Task: estimate the r2SCAN+U result for HgV2(P2O7)2 (P-1).
Answer: T<sub>CW</sub> 3.5 K

Q: What does r2SCAN+rVV10 give for InY<sub>6</sub>Ge<sub>2</sub>Te<sub>3</sub> (C2/m)?
A: The real part of the dielectric function at 633 nm is 4.7 and the dielectric loss factor ε″ at 633 nm wavelength is 9.4.

Task: estimate the r²SCAN result for Co<sub>3</sub>Si<sub>4</sub> (Pnma).
Answer: interband ε<sub>2</sub> averaged over 800–2500 nm 11

Q: What does r²SCAN give for BeHgS<sub>2</sub> (Pmn2<sub>1</sub>)?
A: The n(Hg 5d) per atom summed over filled states is 9.9, the mean energy of the filled mercury 5d states measured from the valence band edge is -6.68 eV, the n(S 3p) per atom summed over filled states is 4.8 and the mean energy of the filled sulfur 3p states measured from the valence band edge is -3.07 eV.